With r2SCAN, we obtain for β-SrUO₄ a mean atomic volume of 14.9 A^3/atom.